Calculated properties

Cl occupying the oxygen site in a-InGaZnO4 cooled from the melt at 270 K/ps, per-site values, averaged | r2SCAN (remark: a learned potential made the glass; not checked against measurements; a lower hop is often missed; one hop doesn't show how mobile it is; the sites that gave a value needn't be typical) | minimum single-hop activation energy for Cl migration, q = +1 1.82 eV